Calculated properties

compound	case	method	remark	Hirshfeld charge at the TS geometry of the H atom taking part in the reaction [e]	Hirshfeld charge at the TS geometry of the Sn atom taking part in the reaction [e]	Hirshfeld charge at the TS geometry of the N atom taking part in the reaction [e]	position of the slab's highest filled level on the vacuum scale following the reaction and release of any volatile product [eV]	energy of the slab's lowest unoccupied state relative to the vacuum level after reaction and removal of any gas-phase product [eV]
amorphous InGaZnO4 with a surface OH density of 6.9 nm⁻²	reaction O-H* + Sn(iPr)(NMe2)3 → O-Sn(iPr)(NMe2)2* + HNMe2 (first ligand exchange), 1.16 nm² cell	r2SCAN+rVV10	one patch of a glass that a learned potential made	0.07	0.63	-0.15	-4.97	-3.12